Calculated properties

Ag₃NbTe₄ (P-43m)
functional: r2SCAN+rVV10 and r2SCAN
average energy of the polar longitudinal-optic modes: 14 meV

MgAgAu2 (I4/mmm)
functional: r²SCAN
plasma energy ħω_p along a: 8.7 eV
ω_p (E ∥ c): 8.5 eV